Q: What does transition-state theory on rev-vdW-DF2//r²SCAN+rVV10 give for a full inhibitor layer of 1,3-dimethylimidazol-2-ylidene (bound by IMe → IMe*) on a-Al₂O₃ slab with 7.2 surface OH per nm² (1.11 nm² cell, 0.9 molecules per nm²) (remark: r2SCAN+rVV10 missed its lab check on layers' densities and losses; one more molecule would fit; one patch of a glass that a learned potential made; the slab has a lower form)?
A: The log10 of the rate constant of molecular desorption in s⁻¹ (150 °C) is -1.6, the log10 of the rate constant of molecular desorption in s⁻¹ (250 °C) is 2.2, the log10 of the rate constant of molecular desorption in s⁻¹ (350 °C) is 4.7 and the log10 of the rate constant of molecular desorption in s⁻¹ (450 °C) is 6.5.

Task: estimate the transition-state theory on rev-vdW-DF2//r²SCAN+rVV10 result for tricarbonyl(trimethylenemethane)ruthenium adsorbed on a full inhibitor layer of acetylacetone (enol) (bound by Hacac + NH2* → C5H7O2* + NH3; 3.4 per nm²), less one molecule per cell, on a-Si₃N₄ with 4.3 NH₂/nm² and 4.3 NH/nm² (1.16 nm² cell) (remark: not checked against measurements; one patch of a glass that a learned potential made; the slab has a lower form; with estimated vibrations).
Answer: log10 of the rate constant of molecular desorption in s⁻¹ (150 °C) 11.9